DFT results

Q: What does r2SCAN on r2SCAN+rVV10 geometries give for a surface Ru atom (bonded to 9 Ru, and to C of the adsorbate; level with the adsorbate-free surface's top heavy atom; one of 6 alike) beside reacted AlMe3 (split into CH3Al (on Ru) and 2 × CH3 (on Ru)) on adsorbate-free Ru (0001) facet (adsorbed at an areal density of 0.99/nm²) (remark: other products may be lower)?
A: The Bader charge of Ru (ground state) is 0.06 e, the Bader charge of Ru (with the core hole, counting its charge) is -0.23 e and the range of the initial-state Ru 3d5/2 shifts over the like atoms (highest less lowest) is 0.09 eV.